Computed values

compound, space group, case, functional, remark, result, lab value
PtNi2Ge4, #166, -, DFT-LDA, -, "near-Fermi-level density of states (DOS, window half-width ≈ 0.2 eV) 0.333 states/eV per atom", -
Nb2WZn, #123, -, r2SCAN+rVV10, -, "near-Fermi-level density of states (DOS, window half-width ≈ 0.2 eV) 0.381 states/eV per atom; mean magnitude of the group velocity on the Fermi surface 4.118 10⁵ m/s", -
ScIr2NiB, #123, -, HSE, -, "near-Fermi-level density of states (DOS, window half-width ≈ 0.2 eV) 0.102 states/eV per atom", -
HfPt, #11, -, WC, -, "near-Fermi-level density of states (DOS, window half-width ≈ 0.2 eV) 0.462 states/eV per atom; mean magnitude of the group velocity on the Fermi surface 4.143 10⁵ m/s", -
Sc2HfPd, #123, -, DFT-LDA, -, "near-Fermi-level density of states (DOS, window half-width ≈ 0.2 eV) 1.163 states/eV per atom; mean magnitude of the group velocity on the Fermi surface 2.983 10⁵ m/s", -
Ba4MgSn, #123, -, LAK, -, "near-Fermi-level density of states (DOS, window half-width ≈ 0.2 eV) 0.707 states/eV per atom", -
Ti3Pt4, I4/mmm, -, BEEF-vdW, -, "near-Fermi-level density of states (DOS, window half-width ≈ 0.2 eV) 0.862 states/eV per atom", -
Ti5In, #189, (0001) plane strained biaxially by -0.5%, DFT-LDA, -, "near-Fermi-level density of states (DOS, window half-width ≈ 0.2 eV) 0.997 states/eV per atom", -
Cu6In2N, Fm-3m, -, r2SCAN+D3(BJ), doubtful, "near-Fermi-level density of states (DOS, window half-width ≈ 0.2 eV) 0.458 states/eV per atom", -
NbWSe4, #8, -, rVV10, -, "near-Fermi-level density of states (DOS, window half-width ≈ 0.2 eV) 0.459 states/eV per atom; Hill shear modulus 26.91 GPa; aggregate Young's modulus Y (VRH) 68.88 GPa; νH 0.280", -
Ni2CuAl4, #139, -, GGA-PBEsol, -, "near-Fermi-level density of states (DOS, window half-width ≈ 0.2 eV) 0.335 states/eV per atom", -
Ti3Nb3Ir2, #155, -, OFR2, -, "near-Fermi-level density of states (DOS, window half-width ≈ 0.2 eV) 0.756 states/eV per atom", -
rock-salt ZrC, #225, -, r²SCAN, -, "near-Fermi-level density of states (DOS, window half-width ≈ 0.2 eV) 0.133 states/eV per atom; Hill shear modulus 173.2 GPa; aggregate Young's modulus Y (VRH) 415.6 GPa; C11 476.3 GPa; C12 107.9 GPa; C44 166.2 GPa", "shear modulus 172 GPa (single crystal, 298 K, carbon-deficient, C/Zr 0.89-0.94), Young's modulus 400 GPa (ceramic, typical value), C11 472 GPa (rock salt, single crystal), C12 98.7 GPa (cubic, single crystal, 298 K), C44 160 GPa (rock salt (B1))"
Ti3S2Se4, #156, -, rVV10, -, "near-Fermi-level density of states (DOS, window half-width ≈ 0.2 eV) 0.305 states/eV per atom; Hill shear modulus 23.57 GPa; aggregate Young's modulus Y (VRH) 58.77 GPa; C11 114.3 GPa; C12 27.90 GPa; C13 15.14 GPa", -
TaTi2, #65, -, GGA-PBEsol, -, "near-Fermi-level density of states (DOS, window half-width ≈ 0.2 eV) 1.959 states/eV per atom; Drude plasma energy ħω_p averaged over directions 5.713 eV; directionally averaged resistivity–mean free path product 5.101 10⁻¹⁶ Ω m²", -
V2MoAu, #129, -, DFT-LDA, -, "near-Fermi-level density of states (DOS, window half-width ≈ 0.2 eV) 0.813 states/eV per atom", -